Relaxed structures from a DFT study of interstitial N at the Σ5 (310)[001] symmetric tilt grain boundary in fcc Cu; one N atom per 0.20 nm² of boundary, pulled along its normal at 0 K with the lateral lattice held, 40-site bicrystal 3.6 Å across at its narrowest with boundaries 12 Å apart

They can include metastable forms, forms that only their symmetry keeps from distorting, and reference structures, such as a clean host or a free molecule. Many lattices were held, and may come from another functional. Learned potentials proposed many of the starting structures, and made any amorphous part.

A periodic cell (40 Cu and 2 N atoms), relaxed in RPBE with the lattice held, which leaves a tensile stress of 8.7 GPa along z:
42
Lattice="3.6793 0 0 0 5.8176 0 0 0 26.8156" pbc="T T T"
N 0.913 4.531 0.166
Cu 2.752 4.719 0.55
Cu 0.913 2.925 1.412
Cu 2.753 1.218 2.024
Cu 0.913 5.323 2.64
Cu 2.753 3.576 3.264
Cu 0.913 1.832 3.837
Cu 2.753 0.095 4.497
Cu 0.913 4.182 5.099
Cu 2.753 2.451 5.745
Cu 0.913 0.721 6.347
Cu 2.752 4.805 6.991
Cu 0.913 3.089 7.584
Cu 2.753 1.354 8.218
Cu 0.914 5.416 8.82
Cu 2.753 3.666 9.545
Cu 0.913 1.946 10.047
Cu 2.753 0.212 10.625
Cu 0.913 4.311 11.309
Cu 2.753 2.568 12.033
Cu 2.754 5.074 13.189
N 2.754 1.286 13.574
Cu 0.914 1.098 13.958
Cu 2.753 2.892 14.82
Cu 0.914 4.598 15.433
Cu 2.754 0.493 16.048
Cu 0.914 2.24 16.672
Cu 2.753 3.984 17.245
Cu 0.913 5.722 17.905
Cu 2.753 1.635 18.507
Cu 0.913 3.366 19.153
Cu 2.753 5.096 19.755
Cu 0.913 1.012 20.399
Cu 2.753 2.728 20.991
Cu 0.914 4.463 21.626
Cu 2.753 0.401 22.228
Cu 0.913 2.15 22.952
Cu 2.753 3.871 23.456
Cu 0.913 5.605 24.033
Cu 2.753 1.506 24.716
Cu 0.913 3.25 25.441
Cu 0.913 0.743 26.596

A periodic cell (40 Cu and 2 N atoms), relaxed in RPBE with the lattice held, which leaves a tensile stress of 8.0 GPa along z:
42
Lattice="3.6793 0 0 0 5.8176 0 0 0 28.2522" pbc="T T T"
Cu 0.922 0.665 0.21
Cu 0.922 3.254 1.361
Cu 2.761 1.528 2.064
Cu 0.922 5.656 2.758
Cu 2.761 3.937 3.309
Cu 0.922 2.228 3.819
Cu 2.762 0.49 4.545
Cu 0.921 4.565 5.143
Cu 2.761 2.85 5.764
Cu 0.921 1.143 6.342
Cu 2.761 5.229 7.009
Cu 0.921 3.519 7.615
Cu 2.761 1.817 8.209
Cu 0.921 0.057 8.788
Cu 2.76 4.12 9.576
Cu 0.921 2.44 10.124
Cu 2.761 0.709 10.504
Cu 0.921 4.863 11.328
Cu 2.761 3.071 12.179
Cu 2.762 0.398 12.921
N 2.761 2.049 14.022
Cu 0.922 2.14 14.103
Cu 2.761 2.25 16.123
Cu 0.922 3.9 17.176
Cu 2.761 5.678 17.773
Cu 0.922 1.581 18.176
Cu 2.762 3.302 18.827
Cu 0.922 5.109 19.518
Cu 2.761 1.057 20.123
Cu 0.922 2.791 20.738
Cu 2.761 4.521 21.333
Cu 0.922 0.457 21.958
Cu 2.761 2.201 22.575
Cu 0.922 3.951 23.206
Cu 2.761 5.689 23.804
Cu 0.921 1.622 24.448
Cu 2.761 3.378 25.018
Cu 0.921 5.138 25.662
Cu 2.76 1.064 26.252
Cu 0.921 2.774 26.856
Cu 2.761 4.61 27.693
N 0.922 4.462 28.018

A periodic cell (40 Cu and 2 N atoms), relaxed in RPBE with the lattice held, which leaves a tensile stress of 7.2 GPa along z:
42
Lattice="3.6793 0 0 0 5.8176 0 0 0 28.9705" pbc="T T T"
Cu 0.92 0.46 0.253
Cu 0.919 3.397 1.471
Cu 2.759 1.636 2.084
Cu 0.919 5.811 2.817
Cu 2.759 4.096 3.347
Cu 0.919 2.398 3.868
Cu 2.759 0.68 4.589
Cu 0.919 4.766 5.19
Cu 2.759 3.066 5.802
Cu 0.919 1.37 6.376
Cu 2.759 5.463 7.045
Cu 0.919 3.768 7.652
Cu 2.759 2.078 8.235
Cu 0.919 0.33 8.813
Cu 2.759 4.411 9.598
Cu 0.919 2.74 10.158
Cu 2.759 1.008 10.522
Cu 0.919 5.219 11.351
Cu 2.759 3.49 12.151
Cu 2.759 0.86 12.949
N 2.759 2.556 14.005
Cu 0.919 2.628 14.063
Cu 2.759 3.049 15.992
Cu 0.919 3.485 17.859
Cu 2.759 5.199 18.559
Cu 0.919 1.184 19.166
Cu 2.759 2.917 19.625
Cu 0.919 4.701 20.314
Cu 2.759 0.662 20.919
Cu 0.919 2.432 21.544
Cu 2.759 4.172 22.138
Cu 0.919 0.118 22.759
Cu 2.759 1.868 23.359
Cu 0.919 3.634 23.987
Cu 2.759 5.381 24.592
Cu 0.919 1.327 25.226
Cu 2.759 3.087 25.787
Cu 0.919 4.865 26.436
Cu 2.759 0.823 27.026
Cu 0.919 2.517 27.635
Cu 2.759 4.369 28.384
N 0.919 4.298 28.675

A periodic cell (40 Cu and 2 N atoms), relaxed in RPBE with the lattice held, which leaves a tensile stress of 9.4 GPa along z:
42
Lattice="3.6793 0 0 0 5.8176 0 0 0 27.1748" pbc="T T T"
N 0.917 4.509 0.185
Cu 2.756 4.703 0.587
Cu 0.917 2.914 1.454
Cu 2.758 1.2 2.104
Cu 0.918 5.301 2.718
Cu 2.758 3.557 3.329
Cu 0.918 1.817 3.907
Cu 2.758 0.075 4.578
Cu 0.918 4.161 5.185
Cu 2.758 2.432 5.833
Cu 0.918 0.703 6.437
Cu 2.758 4.787 7.086
Cu 0.918 3.07 7.687
Cu 2.757 1.338 8.323
Cu 0.917 5.398 8.926
Cu 2.757 3.647 9.663
Cu 0.918 1.931 10.168
Cu 2.757 0.198 10.736
Cu 0.917 4.298 11.429
Cu 2.757 2.557 12.201
Cu 2.756 5.115 13.302
N 2.755 1.306 13.772
Cu 0.915 1.114 14.171
Cu 2.755 2.902 15.037
Cu 0.915 4.616 15.685
Cu 2.755 0.514 16.302
Cu 0.916 2.259 16.911
Cu 2.756 3.999 17.49
Cu 0.916 5.741 18.161
Cu 2.755 1.655 18.768
Cu 0.915 3.384 19.416
Cu 2.755 5.113 20.02
Cu 0.915 1.029 20.669
Cu 2.755 2.746 21.27
Cu 0.916 4.479 21.906
Cu 2.755 0.418 22.509
Cu 0.916 2.17 23.247
Cu 2.756 3.885 23.75
Cu 0.916 5.618 24.318
Cu 2.756 1.518 25.013
Cu 0.916 3.259 25.787
Cu 0.916 0.698 26.878

A periodic cell (40 Cu and 2 N atoms), relaxed in RPBE with the lattice held, which leaves a tensile stress of 9.6 GPa along z:
42
Lattice="3.6793 0 0 0 5.8176 0 0 0 27.3543" pbc="T T T"
N 0.914 4.496 0.191
Cu 2.754 4.698 0.607
Cu 0.914 2.926 1.494
Cu 2.754 1.203 2.167
Cu 0.914 5.306 2.778
Cu 2.753 3.563 3.369
Cu 0.913 1.826 3.956
Cu 2.753 0.079 4.632
Cu 0.913 4.163 5.239
Cu 2.753 2.438 5.886
Cu 0.913 0.709 6.489
Cu 2.753 4.792 7.14
Cu 0.913 3.075 7.744
Cu 2.753 1.342 8.377
Cu 0.913 5.402 8.98
Cu 2.753 3.648 9.722
Cu 0.914 1.935 10.227
Cu 2.753 0.203 10.786
Cu 0.914 4.301 11.487
Cu 2.754 2.559 12.285
Cu 2.754 5.156 13.329
N 2.755 1.32 13.869
Cu 0.915 1.124 14.284
Cu 2.756 2.903 15.158
Cu 0.916 4.623 15.824
Cu 2.756 0.519 16.438
Cu 0.917 2.263 17.034
Cu 2.756 4.001 17.619
Cu 0.916 5.746 18.292
Cu 2.757 1.661 18.901
Cu 0.917 3.388 19.548
Cu 2.756 5.116 20.151
Cu 0.916 1.033 20.801
Cu 2.756 2.75 21.406
Cu 0.916 4.482 22.039
Cu 2.756 0.423 22.64
Cu 0.916 2.177 23.386
Cu 2.756 3.889 23.89
Cu 0.916 5.62 24.444
Cu 2.755 1.523 25.15
Cu 0.916 3.263 25.956
Cu 0.915 0.651 26.976
